Calculated properties

| Crystal | Space group | Functional | Result |
|---|---|---|---|
| tetragonal CaZrAs | I4/mmm | r²SCAN | average Bader volume per Ca atom 14.8 Å3; average Bader volume per Zr atom 19.8 Å3; average Bader volume per As atom 35.2 Å3 |
| tetragonal Sc2AgAl | P4/mmm | r²SCAN | avg. Bader charge (Sc) 1.43 e; avg. Bader charge (Ag) -1.44 e; avg. Bader charge (Al) -1.42 e |
| tetragonal Sr2CuZn4Si3 | P-4m2 | r²SCAN | number of electrons in occupied 3d states per Cu atom 9.8; mean energy of the filled copper 3d states measured from the Fermi level -2.91 eV; number of electrons in occupied 3d states per Zn atom 10; mean energy of the filled zinc 3d states measured from the Fermi level -7.65 eV; number of electrons in occupied 3p states per Si atom 4.0; mean energy of the filled silicon 3p states measured from the Fermi level -2.78 eV |
| orthorhombic PbCo(SeO3)2 | Pna21 | HSE | calculated direct band gap 4.06 eV; calculated E_gap with SO coupling 3.63 eV |